Calculated properties

Ca-Cu-Zn compound CaCu2Zn4 (space group I4/mmm)
functional: r²SCAN
magnitude of C_Q(Cu): 12.4 MHz
Cu NQR frequency ν_NQR (highest line): 6.19 MHz
EFG tensor eigenvalue V_zz for Zn: 2.34 ×10²¹ V/m²
asymmetry parameter of the electric field gradient at Zn: 0.80
magnitude of C_Q(Zn): 6.90 MHz
Zn NQR frequency ν_NQR (highest line): 1.89 MHz

Mg5Pd10Si16 (space group F-43m)
functional: r²SCAN
Re ε_r at 633 nm wavelength: 11
imaginary part of the dielectric constant at a wavelength of 633 nm: 22

CsKGa2Br8 (cesium potassium gallium bromide) (space group R-3)
functional: r2SCAN+rVV10
n(Cs 5p) per atom summed over filled states: 6.0
mean energy of the filled cesium 5p states measured from the valence band edge: -6.21 eV
n(K 3p) per atom summed over filled states: 6.0
mean energy of the filled potassium 3p states measured from the valence band edge: -11.75 eV
n(Ga 4s) per atom summed over filled states: 0.9
mean energy of the filled gallium 4s states measured from the valence band edge: -6.75 eV

YCrGe3 (yttrium chromium germanide) (space group P6_3/mmc)
functional: r²SCAN
modulus of rigidity: 44.7 GPa
elastic modulus (E): 114 GPa
Poisson's ratio: 0.28
density ρ: 6.45 g/cm³
inverse volume compressibility: 84.3 GPa
universal anisotropy index A^U: 0.20

C22H13F (space group P21)
functional: r²SCAN
E_g (r2SCAN, no SOC): 2.54 eV

ScMnSi2 (scandium manganese silicide) (space group Pbam)
functional: r²SCAN
Bader volume averaged over Sc sites: 10.5 Å^3
Bader volume averaged over Mn sites: 12.4 Å^3
Bader volume averaged over Si sites: 18.2 Å^3

Rh4ZnGe2 (space group P4/mmm)
functional: r²SCAN
Re ε_r at 633 nm wavelength: -0.07
imaginary part of the dielectric constant at a wavelength of 633 nm: 16

HgI3 (mercury iodide) (space group C2)
functional: r2SCAN+rVV10 shifted to the HSE06 gap
long-wavelength limit of the optical refractive index n_∞: 2.51
optical dielectric constant: 6.30
optical constant n at 589 nm: 2.91
long-wavelength refractive-index anisotropy: 0.810
birefringence (λ = 589 nm): 1.320
photon energy at which the direct absorption coefficient reaches 1 μm⁻¹: 2.50 eV

LaYSc2In4 (space group R-3m)
functional: r²SCAN
modulus of rigidity: 22.0 GPa
elastic modulus (E): 58.9 GPa
Poisson's ratio: 0.34
density ρ: 6.29 g/cm³
inverse volume compressibility: 62.0 GPa
universal anisotropy index A^U: 7.0

NH4AgMoSe4 (space group P1)
functional: r2SCAN+rVV10 shifted to the HSE06 gap
calculated energy difference ΔE (absorption onset minus band gap): 0.34 eV
photon energy at which the direct absorption coefficient reaches 10 μm⁻¹: 1.82 eV
α_dir(589 nm): 35 per μm
η_max of an ideal 0.5 μm thick solar cell (direct transitions only): 21.4 %

YPSe4 (space group P-1)
functional: GW (G0W0@r2SCAN)
calculated E_g^dir: 2.60 eV
Z(VBM): 0.76
quasiparticle weight at the conduction band minimum: 0.79
calculated electronic band gap E_g with SOC included: 2.52 eV
calculated min. direct gap (incl. SOC): 2.60 eV

Sr3Co2RhO9 (strontium cobalt rhodium oxide) (space group C2)
functional: r2SCAN+U
splitting between the top valence band and the next same-spin band: 0.00 eV